First-principles data

r2SCAN meta-GGA run on BaMnRuH6 (space group P63mc) finished: maximal altermagnetic spin-splitting energy = 0.04 eV, average altermagnetic (AM) splitting of opposite-spin bands = 0.004 eV, stabilization energy of the best altermagnetic state over the best non-altermagnetic state = 1.7 meV per magnetic atom
r2SCAN meta-GGA run on Sr2N2S (space group I41/amd, tetragonal) finished: maximal altermagnetic spin-splitting energy = 0.30 eV, average altermagnetic (AM) splitting of opposite-spin bands = 0.063 eV, stabilization energy of the best altermagnetic state over the best non-altermagnetic state = 49.5 meV per magnetic atom